Computed values

Calculations on HfS(110) surface in I41md, no. 109 (8.3 Å film) with DFT-r2SCAN yield a surface energy per unit area of 1.71 J/m².
With SevenNet-0+D3(BJ) (machine-learned potential), we obtain for chlorine at the selenium position (Cl_Se) (site 1 of 5) in Hf3S3Se5Zr in P1, no. 1 (1 in 10) a substitution energy E_sub of -0.80 eV.
With DFT-r2SCAN, we obtain for phosphorus at the selenium position (P_Se) (next to 1 Mn and 2 Pt) in a sheet of MnPt2Se6 (1 in 18) a substitution energy E_sub of 1.17 eV.
Calculations on a (001) film of La3RhSe2 (about 9 Å thick (on the ordered crystal's own axes), with Te for the outermost Se) with DFT-HSE06 yield an average DOS within approximately ±0.2 eV of the Fermi level of 0.764 states/eV per atom.
Calculations on FeCu4SeS3 in Cm with DFT-HSE06 yield a calculated VBM–CBM gap of 0.00 eV.
Calculations on Ni substituting for Cu (site 1 of 2) in Pt3Cu4 in R3 (1 in 16) with HSE12s yield an average DOS within approximately ±0.4 eV of the Fermi level of 0.431 states/eV per atom.
With r2SCAN+rVV10, we obtain for perovskite CaO3Pb(001) surface (5.7 Å film) an ionization potential of 5.58 eV.
When undoped OZn (P63mc) is measured, the band gap is 3.34 eV. Calculations on cadmium at the zinc position (Cd_Zn) in rock-salt OZn (1 in 16) with optB88-vdW yield a calculated widest gap in the density of states around E_F of 0.629 eV and a calculated energy of the lowest unoccupied state relative to the highest occupied state of 0.629 eV.
With DFT-r2SCAN, we obtain for MnNi9Pt2(0001) surface in P-3m1, no. 164 (6.2 Å film) (remark: doubtful) a degree of spin polarisation around E_F of -55.75 %.
With PET-OMAD-S (machine-learned potential), we obtain for the neutral tellurium vacancy (V_Te) (site 3 of 3) in La2SbTe3 in P4/nmm, no. 129 (24-atom cell, from the pure elements) an energy of formation of 2.08 eV.
With SOGGA, we obtain for GaMgNO(100) surface in Pca21, no. 29 (5.6 Å film) (remark: doubtful: it includes the strain energy of another functional's geometry) a surface energy per unit area of 1.53 J/m².
With DSH, we obtain for SrBi2O4 in C2/m a calculated widest gap in the density of states around E_F of 4.480 eV and a calculated energy of the lowest unoccupied state relative to the highest occupied state of 4.480 eV.
With r2SCAN+rVV10, we obtain for iridium at the hafnium position (Ir_Hf) in HfS3 in P21/m, no. 11 (25% Ir) a net spin magnetisation per cell of 1 Bohr magnetons and a highest spin moment of any atom of 0.426 Bohr magnetons.
Calculations on the (001) surface of CoPd2 in Immm (16.2 Å film) with EAM (force field) yield a surface energy per unit area of 1.88 J/m².
With DFT-r2SCAN, we obtain for AgLaYZn(110) surface in P4mm, no. 99 (5.1 Å film) a surface energy per unit area of 0.99 J/m².
With DFT (LDA), we obtain for BIr4Mg2Sc2 in I4/mmm, no. 139 an average DOS within approximately ±0.2 eV of the Fermi level of 0.273 states/eV per atom.